Simulation summary

- α-cristobalite SiO2(101) slab bearing 4.9 single silanols (≡Si-OH) per square nanometer of surface, band of the symmetric C-H stretch of CH3 bonded to C (6 modes per cell) at the reacting site after the step O-H* + Mo(NtBu)2(NMe2)2 → O-Mo(NtBu)2(NMe2)* + HNMe2, 1.6 nm² per periodic cell: r2SCAN+rVV10 (remark: such values missed their lab check in r2SCAN+rVV10; the product may have lower forms) harmonic vibrational frequency of the band's lowest mode 3007 1/cm, highest harmonic frequency in the band 3022 1/cm
- H-saturated Si(100)-2×1 (two H per dimer, one on each Si), band of the bend of SiH bonded to three Si (16 modes per cell), 1.2 nm² per periodic cell: r2SCAN+rVV10 harmonic vibrational frequency of the band's lowest mode 597 1/cm, highest harmonic frequency in the band 641 1/cm
- NH2/NH-terminated β-Si3N4(0001) (6.0 NH2 nm⁻², 6.0 NH nm⁻²), band of the symmetric C-H stretch of CH3 bonded to C (3 modes per cell) at the reacting site after the step N-H* + Hf(NEtMe)4 → N-Hf(NEtMe)3* + HNEtMe, 1.5 nm² per periodic cell: r2SCAN+rVV10 (remark: such values missed their lab check in r2SCAN+rVV10; the product may have lower forms) harmonic vibrational frequency of the band's lowest mode 3003 1/cm, highest harmonic frequency in the band 3011 1/cm, ν̃_harm (E ⊥ surface) 3011 1/cm, harmonic wavenumber ν̃ probed by an in-plane electric field 3006 1/cm
- H-saturated Ge(100)-2×1 (two H per dimer, one on each Ge), band of the rock of CH3 bonded to C (the 2nd highest in wavenumber of 4 such; 3 modes per cell) at the reacting site after the step Ge-H* + Hf(NEtMe)4 → Ge-Hf(NEtMe)3* + HNEtMe, 1.3 nm² per periodic cell: r2SCAN+rVV10 (remark: the product may have lower forms) harmonic vibrational frequency of the band's lowest mode 897 1/cm, highest harmonic frequency in the band 907 1/cm
- pristine (0001) facet of alpha-Al2O3, band of the rock of CH3 bonded to Si (mixed with the antisymmetric Si-C stretch of CH3 bonded to Si; the 2nd highest in wavenumber of 3 such; 2 modes per cell) at the reacting site after the step SiMe3(NMe2) → SiMe3* + NMe2*, 1.4 nm² per periodic cell: r2SCAN+rVV10 (remark: such values missed their lab check in r2SCAN+rVV10; the product may have lower forms) harmonic vibrational frequency of the band's lowest mode 777 1/cm, highest harmonic frequency in the band 795 1/cm